Simulation summary

## intermetallic SrNi2Al9 (P6/mmm), Cu atom occupying a Ni lattice site, 1 in 12
r2SCAN+rVV10 results
ΔE_sub: 1.62 eV

## murdochite-type Mg6MnO8, neutral interstitial O, 30-atom cell
DD-RSH-CAM results
theoretical maximum gap around the Fermi energy: 4.986 eV
theoretical HOMO-LUMO energy gap ΔEHL: 4.986 eV
total spin magnetic moment of the cell: 6 Bohr magnetons
highest spin moment of any atom: 2.975 Bohr magnetons

## intermetallic Ag2Al3 (P-3m1)
HSE03+SOC results
theoretical electronic band gap: 0.00 eV

## strontium rhodium cobalt arsenide (SrRhCoAs2) (I-4m2), (100) face, 7.8 Å film
PBEsol results
γ_surf: 1.02 J/m²

## Ga3AlAs2Sb2 (P1), Si atom occupying a Ga lattice site (site 2 of 3), 1 in 12
r²SCAN results
ΔE_sub: 1.29 eV

## Pt3Cu (Cmmm)
r²SCAN results
unit-cell edge length a: 5.446 Å
b-axis lattice constant: 7.734 Å
length of lattice vector c: 2.747 Å

## HfNb5Mn4Ru2 (I4mm), close pair
BEEF-vdW results
D(E) averaged from about 0.4 eV below to about 0.4 eV above EF: 0.614 states/eV per atom

## NaCN4H3O (Pmma), two-dimensional structure, 1 layer
HSE06+D3 results
conduction-band effective mass: 1.10 mₑ

## Be2SSe (P-4m2), As atom occupying a S lattice site, 25% As
r²SCAN results
theoretical maximum gap around the Fermi energy: 1.831 eV
theoretical HOMO-LUMO energy gap ΔEHL: 0.000 eV

## hafnium tungsten titanium carbide (Hf2WTiC4) (R3m), (11-20) face, 4.7 Å film
r²SCAN results
γ_surf: 3.59 J/m²

## CaYAuAg (F-43m), (110) surface, 10.1 Å film
PET-OMat-S (machine-learned potential) results
γ_surf: 0.64 J/m²

## intermetallic SrAu2ZnGa (I-4m2), (100) face, 12.9 Å film
PBEsol results
γ_surf: 0.94 J/m²

## cadmium mercury zinc sulfide (Cd3HgZn4S8) (Pm)
HSE06 results
theoretical maximum gap around the Fermi energy: 2.068 eV
theoretical HOMO-LUMO energy gap ΔEHL: 2.068 eV

## Zn2GeSiAs4 (I-4)
PBEsol+D3(BJ) results
hole conductivity effective mass (directional harmonic mean): 0.139 mₑ

## Ca2Pd (P31m), Ag substituting for Pd (site 2 of 2), 1 in 9
r2SCAN+rVV10 results
ΔE_sub: 0.82 eV

## magnesium ruthenium germanide (MgRu2Ge2) (P4/mbm), Au atom occupying a Ru lattice site, 1 in 12
r²SCAN results
D(E) averaged from about 0.4 eV below to about 0.4 eV above EF: 0.341 states/eV per atom